Simulation summary

According to r²SCAN, Zr3Os3GeP2 (P-62m) has a bulk modulus of 235 GPa.

According to r²SCAN, Sr$_{4}$KP$_{2}$I$_{3}$ (Immm, orthorhombic) has a bulk modulus of 25 GPa.

At the r²SCAN level, Rb$_{2}$GeBr$_{4}$ (Pnma, orthorhombic) shows a bulk modulus of 11 GPa.

According to r²SCAN, the barium lanthanum boride Ba$_{3}$LaB$_{24}$ (Im$\bar{3}$m, cubic) has a bulk modulus of 159 GPa.

According to r²SCAN, Zr$_{8}$ON$_{8}$ (R3m, rhombohedral) has a bulk modulus of 224 GPa.

According to r²SCAN, Ir$_{2}$GeSb (P2$_{1}$/m, monoclinic) has a bulk modulus of 178 GPa.

At the PBEsol level, HfW7 (Im-3m) shows a bulk modulus of 291 GPa.

According to LDA, the hafnium niobium carbide HfNb$_{2}$C$_{2}$ (R$\bar{3}$m, rhombohedral) has a bulk modulus of 245 GPa.

At the r²SCAN level, V4WMo3O22 (Cc) shows a bulk modulus of 62 GPa.

According to r²SCAN, the magnesium vanadium oxide MgV$_{2}$O$_{6}$ (P$\bar{3}$, trigonal) has a bulk modulus of 127 GPa.

According to r²SCAN+rVV10, Hg2Tl7 (P-3m1) has a bulk modulus of 36 GPa.

According to r²SCAN, intermetallic Nb$_{2}$Ni$_{7}$ (C2/m, monoclinic) has a bulk modulus of 228 GPa.